Calculated properties

| Formula | System | Theory | Remark | Result |
|---|---|---|---|---|
| SiH4* → SiH3* + H* on acac-precovered Ru(10-15) (1.8 acac/nm²) | 1.69 nm² cell, acac: acetylacetonate | harmonic transition-state theory on optB88-vdW//rev-vdW-DF2 | the same calculation in rev-vdW-DF2 missed its lab check on clean surfaces' barriers; an adsorbed state may be short-lived; it may split as it lands | log10 of the forward rate constant in s⁻¹ at 200 °C 12.9; log10 of the forward rate constant in s⁻¹ at 300 °C 12.9; log10 of the forward rate constant in s⁻¹ at 400 °C 12.9 |
| the reaction (EtCp)* → cyclo[C(CHCH3)CHCHCHCH]* + H* on Co/Si-terminated CoSi2(110) | - | harmonic transition-state theory on r²SCAN+rVV10//rev-vdW-DF2 | the same calculation in rev-vdW-DF2 missed its lab check on barriers | log10 of the forward rate constant in s⁻¹ at 200 °C 11.6; log10 of the forward rate constant in s⁻¹ at 300 °C 11.5; log10 of the forward rate constant in s⁻¹ at 400 °C 11.5; common logarithm of the rate constant of the back reaction in s⁻¹ per site, at 300 °C and unit coverages 9.1 |
| HCN* → CH* + N* on Pt(111) | - | harmonic transition-state theory on RPBE//rev-vdW-DF2 | - | log10 of the forward rate constant in s⁻¹ at 200 °C -4.4; log10 of the forward rate constant in s⁻¹ at 300 °C -1.5; log10 of the forward rate constant in s⁻¹ at 400 °C 0.6; common logarithm of the rate constant of the back reaction in s⁻¹ per site, at 300 °C and unit coverages -3.5; log10 of the probability of reaction per surface impingement from the gas at 300 °C -14.3 |
| reaction Al(CH3)3* → Al(CH3)2* + CH3* on Al/Ni-terminated NiAl(110) precovered with 1.2 dmap per nm² | 1.64 nm² cell, dmap: 1-dimethylamino-2-propoxide | harmonic transition-state theory on optB88-vdW//rev-vdW-DF2 | the same calculation in rev-vdW-DF2 missed its lab check on clean surfaces' barriers; the layer rearranges into a lower form than its reference; counts from the reactant's rearranged layer; the top may be too high, as its layer is in a higher form than the reactant's; the search may have missed a lower arrangement of the layer; may be too fast, as any rise to the separated fragments isn't counted | log10 of the forward rate constant in s⁻¹ at 200 °C 7.0; log10 of the forward rate constant in s⁻¹ at 300 °C 8.0; log10 of the forward rate constant in s⁻¹ at 400 °C 8.8 |
| PH_ads → H_ads + P_ads on the (100) surface of rhodium | - | harmonic transition-state theory on RPBE//rev-vdW-DF2 | the saddle is mainly another motion than the bond's breaking | log10 of the forward rate constant in s⁻¹ at 200 °C 7.1; log10 of the forward rate constant in s⁻¹ at 300 °C 8.2; log10 of the forward rate constant in s⁻¹ at 400 °C 8.9; common logarithm of the rate constant of the back reaction in s⁻¹ per site, at 300 °C and unit coverages 4.6 |
| the reaction TaCp2N* → TaCpN* + (Cp)* on N-terminated ε-TaN(10-11) | - | harmonic transition-state theory on r²SCAN+rVV10//rev-vdW-DF2 | the same calculation in rev-vdW-DF2 missed its lab check on barriers; an adsorbate's ring lies on the surface, and has nearly left its metal | log10 of the forward rate constant in s⁻¹ at 200 °C 10.2; log10 of the forward rate constant in s⁻¹ at 300 °C 10.7; log10 of the forward rate constant in s⁻¹ at 400 °C 11.1 |
| Mo(N(CH3)2)4* dissociation to Mo(CH3NCH2)(N(CH3)2)3* + H* on the Mo(110) slab with a pre-existing Zn adlayer of 14.3 atoms per nm² | lateral cell area: 1.75 nm² | harmonic transition-state theory on optB88-vdW//rev-vdW-DF2 | the same calculation in rev-vdW-DF2 missed its lab check on clean surfaces' barriers; the barrier may be too high, as the path starts above the reactants' lowest state; may be too fast, as any rise to the separated fragments isn't counted | log10 of the forward rate constant in s⁻¹ at 200 °C -4.0; log10 of the forward rate constant in s⁻¹ at 300 °C -1.6; log10 of the forward rate constant in s⁻¹ at 400 °C 0.2; log10 of the probability of reaction per surface impingement from the gas at 300 °C -9.8 |
| dissociation of adsorbed SiH2Cl2 into adsorbed SiH2Cl and adsorbed Cl on Ni-terminated δ-Ni2Si(100), axes ordered b < a < c, at a PF3 precoverage of 2.9 nm⁻² | lateral cell area: 1.05 nm² | harmonic transition-state theory on r²SCAN+rVV10//rev-vdW-DF2 | the same calculation in rev-vdW-DF2 missed its lab check on clean surfaces' barriers; the layer rearranges into a higher form than its reference, and a lower one may exist; it may split as it lands; the barrier may be too low, as DFT didn't follow the whole path | log10 of the forward rate constant in s⁻¹ at 200 °C 6.8; log10 of the forward rate constant in s⁻¹ at 300 °C 7.9; log10 of the forward rate constant in s⁻¹ at 400 °C 8.6 |
| adsorbed Al(C2H5)Cl splitting into adsorbed AlCl and C2H5 on θ-CuAl2(101) (Al/Cu-terminated) | - | harmonic transition-state theory on r²SCAN+rVV10//rev-vdW-DF2 | the same calculation in rev-vdW-DF2 missed its lab check on barriers | log10 of the forward rate constant in s⁻¹ at 200 °C 6.0; log10 of the forward rate constant in s⁻¹ at 300 °C 7.1; log10 of the forward rate constant in s⁻¹ at 400 °C 7.9; common logarithm of the rate constant of the back reaction in s⁻¹ per site, at 300 °C and unit coverages 6.5 |
| step in which adsorbed CCCH2CH2C(O)O and adsorbed O react to give adsorbed CCCH2CHC(O)O and adsorbed OH on Ir(100) | - | harmonic transition-state theory on r²SCAN+rVV10//rev-vdW-DF2 | the same calculation in rev-vdW-DF2 missed its lab check on barriers; the barrier may be too low, as DFT didn't follow the whole path | log10 k_fwd (s⁻¹ per site, unit coverages) at 200 °C 0.4; log10 k_fwd (s⁻¹ per site, unit coverages) at 300 °C 2.5; log10 k_fwd (s⁻¹ per site, unit coverages) at 400 °C 3.9; common logarithm of the rate constant of the back reaction in s⁻¹ per site, at 300 °C and unit coverages 1.6 |
| dissociation of CH3C(CH3)CH3* into CH3C(CH2)CH3* and H* on the Si-terminated (112) surface of tetragonal WSi2 precovered with 14.5 Si/nm² | lateral cell area: 1.24 nm² | harmonic transition-state theory on r²SCAN+rVV10//rev-vdW-DF2 | the same calculation in rev-vdW-DF2 missed its lab check on clean surfaces' barriers; the surface itself rearranges; the layer rearranges into a lower form than its reference; an adsorbed state may be short-lived; the search may have missed a lower arrangement of the layer | log10 of the forward rate constant in s⁻¹ at 200 °C -6.0; log10 of the forward rate constant in s⁻¹ at 300 °C -2.6; log10 of the forward rate constant in s⁻¹ at 400 °C -0.2 |
| Si2H6(ads) → SiH3SiH2(ads) + H(ads) on iPr-amd-precovered (1.3 nm⁻²) Co/Si-terminated CoSi(100) | 1.56 nm² cell, iPr-amd: N,N'-diisopropylacetamidinate | harmonic transition-state theory on optB88-vdW//rev-vdW-DF2 | the same calculation in rev-vdW-DF2 missed its lab check on clean surfaces' barriers; it may split as it lands | log10 of the forward rate constant in s⁻¹ at 200 °C 7.5; log10 of the forward rate constant in s⁻¹ at 300 °C 8.4; log10 of the forward rate constant in s⁻¹ at 400 °C 9.1 |
| reaction Al(N(CH3)2)2(dmap)* → Al(N(CH3)2)2* + dmap* on Al/Cu-terminated η2-CuAl(001) (axes b < c < a) | dmap: 1-dimethylamino-2-propoxide | harmonic transition-state theory on RPBE//rev-vdW-DF2 | the barrier may be too low, as DFT didn't follow the whole path | log10 of the forward rate constant in s⁻¹ at 200 °C 9.3; log10 of the forward rate constant in s⁻¹ at 300 °C 10.2; log10 of the forward rate constant in s⁻¹ at 400 °C 10.9; common logarithm of the rate constant of the back reaction in s⁻¹ per site, at 300 °C and unit coverages 7.0; log10 of the probability of reaction per surface impingement from the gas at 300 °C -4.7 |
| surface Ni(CO)4 splitting into Ni(CO)3 and CO, all adsorbed, on Ni/Si-terminated NiSi(111) precovered with 5.2 Cl per nm² | lateral cell area: 1.16 nm² | harmonic transition-state theory on r²SCAN+rVV10//rev-vdW-DF2 | the same calculation in rev-vdW-DF2 missed its lab check on clean surfaces' barriers; an adsorbed state may be short-lived; the barrier may be far too high, as the path may not begin at the reactant's lowest pose; the layer rearranges into a higher form than its reference, and a lower one may exist; the search may have missed a lower arrangement of the layer; the barrier may be far too high, as the top wasn't joined to the reactant; no saddle, as the path falls straight to the products; may be too fast, as any rise to the separated fragments isn't counted | log10 of the forward rate constant in s⁻¹ at 200 °C 2.0; log10 of the forward rate constant in s⁻¹ at 300 °C 3.5; log10 of the forward rate constant in s⁻¹ at 400 °C 4.6 |
| decomposition of adsorbed Ru(CO)2 to adsorbed Ru(CO) and adsorbed CO on Al/Ru-terminated RuAl(110) | - | harmonic transition-state theory on optB88-vdW//rev-vdW-DF2 | the same calculation in rev-vdW-DF2 missed its lab check on barriers | log10 of the forward rate constant in s⁻¹ at 200 °C 10.0; log10 of the forward rate constant in s⁻¹ at 300 °C 10.6; log10 of the forward rate constant in s⁻¹ at 400 °C 11.0; common logarithm of the rate constant of the back reaction in s⁻¹ per site, at 300 °C and unit coverages 12.1 |
| the reaction Ni(cyclo[CCHCHCHCH])(Cp)* → Ni(Cp)* + cyclo[CCHCHCHCH]* on Al-terminated Ni2Al3(10-11) | - | harmonic transition-state theory on rev-vdW-DF2 | this method missed its lab check on barriers; the barrier may be too low, as DFT didn't follow the whole path | log10 of the forward rate constant in s⁻¹ at 200 °C 10.5; log10 of the forward rate constant in s⁻¹ at 300 °C 11.1; log10 of the forward rate constant in s⁻¹ at 400 °C 11.5; common logarithm of the rate constant of the back reaction in s⁻¹ per site, at 300 °C and unit coverages 4.5 |
| NH3(ads) → NH2(ads) + H(ads) over Si-precovered (10.3 per nm²) Ru/Si-terminated RuSi(110) of the CsCl type | lateral cell area: 0.97 nm² | harmonic transition-state theory on r²SCAN+rVV10//rev-vdW-DF2 | the same calculation in rev-vdW-DF2 missed its lab check on clean surfaces' barriers | log10 of the forward rate constant in s⁻¹ at 200 °C 11.1; log10 of the forward rate constant in s⁻¹ at 300 °C 11.4; log10 of the forward rate constant in s⁻¹ at 400 °C 11.6; common logarithm of the rate constant of the back reaction in s⁻¹ per site, at 300 °C and unit coverages 6.2; log10 of the probability of reaction per surface impingement from the gas at 300 °C 0.0 |
| the reaction Pt(CH3)3(Cp)* → Pt(CH3)3* + (Cp)* on Si-terminated PtSi(011) (axes b < a < c) precovered with 5.7 Cl per nm² | 1.58 nm² cell | harmonic transition-state theory on RPBE//rev-vdW-DF2 | the surface itself rearranges; the layer rearranges into a higher form than its reference, and a lower one may exist; DFT didn't follow the whole path; may be too fast, as any rise to the separated fragments isn't counted; the reactant is unbound in this method, so this means little | log10 of the forward rate constant in s⁻¹ at 200 °C -9.6; log10 of the forward rate constant in s⁻¹ at 300 °C -5.8; log10 of the forward rate constant in s⁻¹ at 400 °C -3.2 |
| the reaction Rh(CH2CHCH2)(CO)2* → Rh(CH2CHCH2)(CO)* + CO* on Si-terminated MnP-type RhSi(011) (axes b < a < c) precovered with 3.8 CH2CHCH2 per nm² | 1.58 nm² cell | harmonic transition-state theory on RPBE//rev-vdW-DF2 | the layer has a lower arrangement that the search missed; the layer rearranges into a higher form than its reference, and a lower one may exist; may be too fast, as any rise to the separated fragments isn't counted; the reactant is unbound in this method, so this means little | log10 of the forward rate constant in s⁻¹ at 200 °C 11.8; log10 of the forward rate constant in s⁻¹ at 300 °C 12.2; log10 of the forward rate constant in s⁻¹ at 400 °C 12.5 |
| reaction Mo((CH3)3CN)2(N(CH3)2)2* → Mo(CH3C(CH2)(CH3)N)((CH3)3CN)(N(CH3)2)2* + H* on Si-terminated tetragonal MoSi2(112) precovered with 1.8 (CH3)3CN per nm² | lateral cell area: 1.65 nm² | harmonic transition-state theory on r²SCAN+rVV10//rev-vdW-DF2 | the same calculation in rev-vdW-DF2 missed its lab check on clean surfaces' barriers; the surface itself rearranges; may be too fast, as any rise to the separated fragments isn't counted | log10 of the forward rate constant in s⁻¹ at 200 °C -7.8; log10 of the forward rate constant in s⁻¹ at 300 °C -4.1; log10 of the forward rate constant in s⁻¹ at 400 °C -1.5; log10 γ (reaction probability per gas-phase collision with the surface, no blocking by the layer, 300 °C) -12.3 |
| Al(C2H5)I* → AlI* + C2H5* on D0₂₃ ZrAl3(110) (Al-terminated) | - | harmonic transition-state theory on rev-vdW-DF2 | this method missed its lab check on barriers | log10 of the forward rate constant in s⁻¹ at 200 °C 7.5; log10 of the forward rate constant in s⁻¹ at 300 °C 8.3; log10 of the forward rate constant in s⁻¹ at 400 °C 8.9; common logarithm of the rate constant of the back reaction in s⁻¹ per site, at 300 °C and unit coverages 11.8 |
| SiCl2F2* dissociation to SiClF2* + Cl* on the Ti5Si3(0001) surface exposing both Si and Ti | - | harmonic transition-state theory on rev-vdW-DF2 | this method missed its lab check on barriers; the program warned about an electronic state; the barrier may be too low, as DFT didn't follow the whole path; it probably has a faster way to split | log10 of the forward rate constant in s⁻¹ at 200 °C 9.9; log10 of the forward rate constant in s⁻¹ at 300 °C 10.4; log10 of the forward rate constant in s⁻¹ at 400 °C 10.8; common logarithm of the rate constant of the back reaction in s⁻¹ per site, at 300 °C and unit coverages -5.5; log10 of the probability of reaction per surface impingement from the gas at 300 °C 0.0 |
| Zn(C2H5)2* + WO2Cl2* → Zn(C2H5)2Cl* + WO2Cl* on W(110) | - | harmonic transition-state theory on r²SCAN+rVV10//rev-vdW-DF2 | the same calculation in rev-vdW-DF2 missed its lab check on barriers; a pose with a barely broken bond is lower; the path's real top is probably higher; only an estimate, as no saddle converged | log10 k_fwd (s⁻¹ per site, unit coverages) at 200 °C -5.4; log10 k_fwd (s⁻¹ per site, unit coverages) at 300 °C -2.2; log10 k_fwd (s⁻¹ per site, unit coverages) at 400 °C 0.1 |
| the reaction TiCpCl3* → TiCl3* + (Cp)* on Al-terminated γ-TiAl(110) precovered with 7.3 CH3 per nm² | 1.37 nm² cell | harmonic transition-state theory on RPBE//rev-vdW-DF2 | the surface itself rearranges; may include the slab's own magnetism; the layer rearranges into a lower form than its reference; the saddle has no imaginary mode on a rigid slab; the program warned about an electronic state; counts from the reactant's rearranged layer; a lower path may have been missed; DFT didn't follow the whole path; may be too fast, as any rise to the separated fragments isn't counted; the reactant is unbound in this method, so this means little | log10 of the forward rate constant in s⁻¹ at 200 °C -5.4; log10 of the forward rate constant in s⁻¹ at 300 °C -2.1; log10 of the forward rate constant in s⁻¹ at 400 °C 0.3 |